Simulation summary

r2SCAN run on Al₇Cu₂Hf₃ (space group R3̄m) finished: volume = 16.1 Å³/atom
r²SCAN+rVV10 run on CePaTe4 (space group Imm2) finished: volume = 31.4 Å³/atom
r²SCAN+rVV10 run on C₁₀H₁₆O₂ (space group Cc) finished: volume = 7.5 Å³/atom
r²SCAN+rVV10 run on BaBr₈TcTl₂ (space group P2/m) finished: volume = 34.7 Å³/atom